Simulation summary

amorphous InGaZnO4 (cooled at 3 K/ps), O atom (bonded to 4 In; to 4 In and 1 Zn without the defect; 2.63 Å from the defect) at an O vacancy holding two H (charge 0; as two H on metals; the missing O was bonded to 2 In and 1 Ga; nearest metals Ga at 1.9 Å, In at 2.0 Å, In at 2.5 Å, Zn at 3.1 Å and Ga at 3.4 Å) by HSE06 on r2SCAN geometries (remark: such values missed their lab check; a learned potential made the glass) -> ¹⁷O NMR quadrupolar coupling parameter C_Q 3.16 MHz
α-cristobalite SiO2(101) with 4.9 single silanols per nm², band of the bend of OH bonded to Hf and Si (one mode per cell) at the reacting site after the step O-H* + Hf(NEtMe)4 → O-Hf(NEtMe)3* + HNEtMe, 1.6 nm² cell by rev-vdW-DF2 (remark: such values missed their lab check in r2SCAN+rVV10; the product may have lower forms) -> ν̃_harm 906 cm⁻¹
the gas-phase dissociative electron attachment e⁻ + NiCp(allyl) → NiCp + allyl⁻ by r2SCAN-D4//ωB97X-D3(BJ) (remark: not checked against measurements) -> 0 K thermochemical limit for the reaction 3.16 eV
wurtzite BeO with Zn on 33.3% of the cation sites, stress-free, one quasi-random Be32Zn16O48 cell, single domain by PBEsol (remark: not checked against measurements) -> 33 component of the piezoelectric strain tensor d 3.1 pm/V, 31 component of the piezoelectric strain tensor d -1.7 pm/V, 15 component of the piezoelectric strain tensor d -3.0 pm/V, effective piezoelectric coefficient d33,f of a clamped film along c 1.98 pm/V
electron-induced heterolytic cleavage WO2H2 → WO2H⁺ + H⁻ in the gas phase by PBE0-D3(BJ)//ωB97X-D3(BJ) (remark: not checked against measurements) -> 0 K thermochemical limit for the reaction 11.78 eV
gas-phase reaction [TiBr4]2 → 2 TiBr4 by ωB97M(2)//PBE0-D3(BJ) (remark: not checked against measurements; the dimer is a loose pair) -> heat of dissociation at 298 K 13.1 kJ/mol
Ta impurity at the bcc-Mo Σ11(113)[1-10] STGB, one segregated atom for every 0.99 nm² of boundary by PBEsol (remark: the same calculation in r2SCAN missed its lab check) -> ΔE_seg for the most stable segregation site, bulk Mo substitutional reference (negative = attractive) -0.42 eV
hydrogenated amorphous silicon carbonitride (a-SiCN:H, 21 at.% H, Si46N32C26H28 cell), one H2O molecule by rev-vdW-DF2 on r2SCAN+rVV10 geometries (remark: not checked against measurements; the glass is a bond-switching model; for the intact gas, which may also react with the glass) -> solution energy E_sol at the lowest-energy site (gas-phase reference, negative = bound, median over 5 simulation cells) -0.72 eV